Relaxed structures from a DFT study of a free-standing (001) film of 6 cation layers cut from polar orthorhombic (Pca21) Hf0.5Zr0.5O2; polar axis c, Hf and Zr in alternate planes, with 2 × (O added as a peroxide) on each face per 26 Å² cell, faces named by its polarization as cut

They can include metastable forms, forms that only their symmetry keeps from distorting, and reference structures, such as a clean host or a free molecule. Many lattices were held, and may come from another functional. Learned potentials proposed many of the starting structures, and made any amorphous part.

A film (6 Hf, 28 O and 6 Zr atoms), relaxed in r2SCAN+rVV10:
40
Lattice="5.0381 0 0 -0.0016 5.2489 0 0 0 30.8" pbc="T T F"
O 4.595 2.172 6.998
O 1.766 0.547 7.683
O 2.835 4.745 7.741
O 4.841 3.071 8.133
Zr 3.569 1.381 8.547
Hf 1.212 4.279 9.063
O 2.342 2.64 9.495
O 4.965 0.574 9.896
O 2.462 0.148 10.374
O 0.243 3.415 10.756
Zr 1.447 1.782 11.252
Hf 3.979 4.696 11.639
O 2.77 3.073 12.093
O 0.003 1.028 12.601
O 2.51 0.633 12.945
O 4.809 3.861 13.414
Zr 3.577 2.235 13.882
Hf 1.054 5.166 14.294
O 2.267 3.541 14.728
O 5.03 1.497 15.253
O 2.526 1.092 15.575
O 0.233 4.328 16.064
Zr 1.465 2.708 16.523
Hf 3.991 0.391 16.933
O 2.769 4.016 17.384
O 0.023 1.957 17.882
O 2.532 1.564 18.227
O 4.82 4.795 18.694
Zr 3.584 3.189 19.181
Hf 1.075 0.846 19.56
O 2.268 4.469 20.059
O 0.047 2.437 20.456
O 2.564 2.027 20.92
O 0.152 5.218 21.287
Zr 1.31 3.609 21.793
Hf 3.988 1.255 22.205
O 2.702 4.864 22.698
O 4.661 3.117 23.05
O 0.697 2.07 23.14
O 2.985 0.549 23.802

A film (6 Hf, 28 O and 6 Zr atoms), relaxed in r2SCAN+rVV10:
40
Lattice="5.0381 0 0 -0.0016 5.2489 0 0 0 30.6" pbc="T T F"
O 0.8 0.84 6.982
O 4.448 3.187 7.56
O 3.367 4.225 7.606
O 1.77 1.012 8.087
Hf 0.113 4.981 8.52
Zr 2.936 2.542 8.904
O 1.36 3.696 9.391
O 4.446 1.223 9.794
O 4 3.926 10.231
O 2.151 1.657 10.748
Zr 0.51 2.835 11.172
Hf 3.327 0.206 11.531
O 1.691 4.292 11.946
O 4.867 1.306 12.502
O 4.4 3.893 12.816
O 2.547 0.92 13.414
Hf 0.88 5.017 13.785
Zr 3.728 2.389 14.177
O 2.066 3.552 14.536
O 0.241 1.263 15.155
O 4.795 3.988 15.446
O 2.969 1.7 16.065
Zr 1.307 2.863 16.424
Hf 4.156 0.235 16.816
O 2.488 4.332 17.187
O 0.636 1.358 17.785
O 0.168 3.946 18.099
O 3.345 0.959 18.656
Hf 1.709 5.045 19.07
Zr 4.525 2.417 19.429
O 2.884 3.594 19.852
O 1.036 1.325 20.37
O 0.589 4.028 20.807
O 3.676 1.556 21.21
Zr 2.099 2.709 21.697
Hf 4.923 0.271 22.081
O 3.265 4.241 22.513
O 1.669 1.026 22.995
O 0.589 2.064 23.042
O 4.235 4.41 23.618
